Calculated properties

the H-transfer step from adsorbed CH3C(CH)C(CH2)CH2 to the Ru(10-15) surface, CH3C(CH)C(CH2)CH2* → CH3C(C)C(CH2)CH2* + H* was studied in rev-vdW-DF2 (remark: this method missed its lab check), where its activation barrier relative to the adsorbed reactant equals 0.16 eV. Within rev-vdW-DF2, the bond-breaking step (CH3)3CNH2* → CH3C(CH2)(CH3)NH2* + H* on fluorine-precovered iridium (111), 11.6 F nm⁻² (slab area 1.03 × 10⁻¹⁴ cm² per cell) (remark: this method missed its lab check on clean surfaces' barriers) is found to have an activation barrier relative to the adsorbed reactant of 0.43 eV and a change in transition-state energy from the clean surface, with both energies relative to the gas of -2.04 eV. Ni(CO)3* → Ni(CO)2* + CO* over Ni-terminated δ-Ni2Si (100) (b < a < c) was studied in optB88-vdW//rev-vdW-DF2 (remark: the same calculation in rev-vdW-DF2 missed its lab check), where its activation barrier relative to the adsorbed reactant equals 0.33 eV. the reaction Mo(CH3)Br3* → MoBr3* + CH3* on Mo(110) was studied in rev-vdW-DF2 (remark: this method missed its lab check; the path may rise further; only an estimate, as no saddle converged; a reactant or product has no intact minimum; further bonds break past the saddle), where its activation barrier relative to the adsorbed reactant equals 0.05 eV. the reaction TiI2* → TiI* + I* on Si-terminated C54-TiSi2(111) was studied in r2SCAN+rVV10//rev-vdW-DF2 (remark: the same calculation in rev-vdW-DF2 missed its lab check), where its activation barrier relative to the adsorbed reactant equals 0.26 eV. the reaction AlHBr2* → AlBr2* + H* on Al-terminated Al3Ti(110) was studied in optB88-vdW//rev-vdW-DF2 (remark: the same calculation in rev-vdW-DF2 missed its lab check), where its activation barrier relative to the adsorbed reactant equals 0.41 eV and its ETS relative to the gas-phase reactant equals -1.65 eV. Within optB88-vdW//rev-vdW-DF2, the F-transfer step from adsorbed RhF5 to the Rh(111) surface, RhF5* → RhF4* + F* (remark: the same calculation in rev-vdW-DF2 missed its lab check) is found to have an activation barrier relative to the adsorbed reactant of 0.42 eV. NHNH* → NHN* + H* on the N-terminated ε-TaN(10-11) surface was studied in RPBE//rev-vdW-DF2, where its activation barrier relative to the adsorbed reactant equals 1.24 eV and its ETS relative to the gas-phase reactant equals -2.35 eV. SiIOCH(CH2N(CH3)2)(CH3)(ad) → dmap(ad) + SiI(ad) on the Ni/Si termination of NiSi(111) (dmap: 1-dimethylamino-2-propoxide) was studied in RPBE//rev-vdW-DF2 (remark: close to its periodic image, so may depend on the cell's size; the barrier may be too low, as DFT didn't follow the whole path), where its activation barrier relative to the adsorbed reactant equals 0.32 eV. Within optB88-vdW//rev-vdW-DF2, the reaction SiC* → C* + Si* on Si-terminated Mo3Si(110) (remark: the same calculation in rev-vdW-DF2 missed its lab check) is found to have an activation barrier relative to the adsorbed reactant of 0.90 eV. the reaction SiCl* → Cl* + Si* on Si-terminated NbSi2(10-12) was studied in optB88-vdW//rev-vdW-DF2 (remark: the same calculation in rev-vdW-DF2 missed its lab check), where its activation barrier relative to the adsorbed reactant equals 0.71 eV. Within RPBE//rev-vdW-DF2, the surface reaction SiI3CH2CHCH2* → SiI2CH2CHCH2* + I* on the Si-terminated IrSi(011) surface (axes b < a < c) (remark: the reactant is unbound in this method, so this means little) is found to have an activation barrier relative to the adsorbed reactant of 0.53 eV.